First-principles data

Compound, Symmetry, Functional, Formation energy [eV/atom]
Y5Rh4Ir, P4/mmm, DFT (r2SCAN), -0.9